r2SCAN run on MoZn3O6 (P2) finished: formation energy = -1.80 eV per atom
the RPA on formation and cohesion (on r2SCAN's orbitals) run on VLiSiO4 (Cmcm) finished: random-phase-approximation (RPA) formation energy = -2.72 eV per atom
r2SCAN run on Zr2BO8P (I-4) finished: shear modulus G = 111 GPa, Young modulus = 290 GPa
PBEsol+DMFT at 600 K, paramagnetic run on VTiN2 (P2/c), double counting: following, bands: pbesol, kelvin: 600 finished: E_g (DMFT, paramagnetic) = 0.0 eV
r2SCAN run on AlSi2C2N (P63mc) finished: shear modulus G = 170 GPa, Young modulus = 405 GPa
r2SCAN run on MoPdBa2Te4 (P42/mcm) finished: magnetic moment per atom = 0.25 Bohr magnetons per atom
r2SCAN run on (0001) RhGa3O6 surface (R3) finished: surface energy σ = 1.17 J/m2
r2SCAN+U run on ZnCo2HfO6 (Pna21) finished: magnetic moment per atom = 0.00 Bohr magnetons per atom
r2SCAN run on LaF (F-43m) finished: maximum on-site magnetic moment = 0.10 Bohr magnetons, magnetization = 0.00 T
r2SCAN+rVV10 run on YYbI5 (Cmcm) (remark: the magnetic order is undecided) finished: magnetic moment per atom = 0.01 Bohr magnetons per atom
r2SCAN+rVV10 run on VCrTe4 (Pnma) finished: average volume per atom = 25.9 Å3/atom
r2SCAN+U run on RuCo2BaO5 (Cm) finished: formation energy = -1.69 eV per atom